Calculated properties

At the r2SCAN meta-GGA level, Ti4CuAl5 (space group P4/mmm) shows a density of states within about 0.2 eV of the Fermi energy of 0.653 states/eV per atom. At the r2SCAN meta-GGA level, intermetallic Ti2Co3Al (space group P4/mmm) (-2.25% biaxial strain in the (001) plane, other dimensions held) shows a density of states within about 0.2 eV of the Fermi energy of 0.390 states/eV per atom, a near-EF spin polarization of 70.10 % and a maximum local spin moment of 1.212 μB. At the PBEsol+SOC level, Cr2PdTe6 (space group P-31m) (at 2 GPa) shows a density of states within about 0.2 eV of the Fermi energy of 0.436 states/eV per atom, a maximum local spin moment of 2.618 μB and a maximum absolute local orbital moment of 0.014 μB. According to HSE06 hybrid DFT, intermetallic Co2Pt2Ni3 (space group C2/m) (+1.6% uniaxial strain along [010]) (remark: doubtful: it relaxed to a cell whose proportions differ from the given one's by over 8%) has a density of states within about 0.2 eV of the Fermi energy of 0.279 states/eV per atom, a near-EF spin polarization of -19.24 %, a maximum local spin moment of 2.362 μB, a strain energy of 1.207 meV/atom and a σ_uniaxial (tensile > 0) of 2.209 GPa.